Computed values

crystal & symmetry & system & method & remark & result & measured \\
\hline
Ba2CaWS6 & I4/m & -3% biaxial strain in the (001) plane, other dimensions held & PBE & - & strain energy per atom 18.21 meV/atom; direction-averaged in-plane stress σip (positive for tension) -4.124 GPa & - \\
WO3 & Pm-3m & +1% biaxial strain in the (001) plane, other dimensions held & GW (G0W0 from PBE) & - & calculated band gap 0.98 eV & unstrained WO3 (P21/c): band gap = 2.7 eV \\
Cd₃S₂Se & P3m1 & - & PET-MAD-S 1.6 (machine-learned potential) & - & average volume per atom 26.5 Å³/atom & - \\
TlGaSeTe & Cm & - & PET-OMat-S (machine-learned potential) & - & ΔEf -0.34 eV per atom & - \\
InGa₂Al₃Sb₆ & Pm & - & LDA & - & average volume per atom 29.3 Å³/atom & - \\
WGeSi & I4mm & - & SevenNet-0 (machine-learned potential) & - & ΔEf -0.20 eV per atom & - \\
Pb₃SnTi₂O₉ & P4/mmm & - & MACE-MPA-0 (machine-learned potential) & - & ΔEf -2.12 eV per atom & - \\
ordered Ge₀.₂Si₀.₈C & R3m & +3% biaxial strain parallel to (0001) & GFN1-xTB (tight binding) & - & average volume per atom 12.1 Å³/atom & - \\
HfZr₂Nb₂N₅ & Cm & - & PBEsol & - & ΔEf -1.68 eV per atom & - \\
Ge₂Si & C2/m & +1% biaxial strain parallel to (001) & PBEsol & - & a-axis length 13.25 angstrom; lattice parameter b 4.006 angstrom; cell length c 5.562 angstrom; theoretical density 4.316 g/cm³; mean NN distance 2.400 angstrom; minimum first-shell coordination distance d_min of Si 2.364 angstrom & - \\
CdMg3S4 & Amm2 & - & PBEsol & - & average volume per atom 24.1 Å³/atom & - \\
Mn₂FeVO₆ & P4/mmm & - & r2SCAN & - & calculated band gap 0.00 eV & - \\
Co3Pt2Ni3 & P-4m2 & -2% biaxial strain in the (001) plane & EAM (force field) & - & strain energy per atom 5.241 meV/atom; direction-averaged in-plane stress σip (positive for tension) -3.817 GPa & - \\
zincochromite (zinc chromite) & - & without spin polarization & PBEsol+U & doubtful: it includes the strain energy of another functional's geometry & E − E(FM start) 3023 meV per Cr atom & - \\
indium telluride chloride & P6₃mc & - & GW (G0W0 from PBEsol) & - & calculated minimum direct energy gap 1.353 eV & - \\
Cs2MoNaF6 & Fm-3m & - & r2SCAN & - & lowest zone-center optical phonon frequency (negative if imaginary) 75.57 cm⁻¹ & - \\
IrV₃O₆ & R3m & +3% (0001) biaxial strain, out-of-plane dimension fixed & PET-OMAD-S (machine-learned potential) & - & strain energy per atom 36.93 meV/atom; direction-averaged in-plane stress σip (positive for tension) 9.275 GPa & - \\
InGaScAlO6 & Cm & +2.4% biaxial strain in the (001) plane & PBE & - & directional harmonic mean hole mass ⟨1/mh*⟩⁻¹ 2.675 m_e & - \\
hcp copper & - & -0.8% biaxial strain parallel to (0001) & GFN1-xTB (tight binding) & without LO-TO splitting & highest-frequency Γ mode without LO–TO splitting 146 cm⁻¹ & - \\
Ag₂PbGeS₄ & Aem2 & - & PBEsol & - & DOS within ~0.4 eV of EF 0.125 states/eV per atom; energy relative to the ordered I4̄ structure 61.18 meV/atom & - \\
OsCoNiSi₆ & Imm2 & - & revPBE & doubtful: it includes the strain energy of another functional's geometry & ΔEf -0.28 eV per atom & - \\
ordered PtSe₁.₅Te₀.₅ & P3m1 & -1.6% biaxial strain parallel to (0001) & rev-vdW-DF2 & - & average volume per atom 21.6 Å³/atom & - \\
niobium arsenide & I4₁md & - & PBEsol & - & lowest zone-center optical phonon frequency (negative if imaginary) 144.1 cm⁻¹ & - \\
SrCaNb₂O₆ & P4/mmm & - & PBE & - & lowest zone-center optical phonon frequency (negative if imaginary) -83.33 cm⁻¹ & - \\